{"compound": "molybdenum mononitride", "space_group": "P6_3/mmc, hexagonal", "system": "C_N defect, substitution level 1/16", "method": "PBEsol", "a-axis lattice constant [Å]": 2.837, "c [Å]": 11.30, "avg. dopant–NN distance (6 neighbors) [Å]": 2.151, "volume change per atom [%]": 0.229}
{"compound": "Y2GaAlO6", "space_group": "R3, rhombohedral", "method": "PBEsol", "a-axis lattice constant [Å]": 5.275, "c [Å]": 14.30}